Calculated properties

Na2LiCoH6(11-20) slab in P-3m1, 10.0-Å-thick slab
functional: hybrid DFT (HSE06)
electron affinity χ: 2.2 eV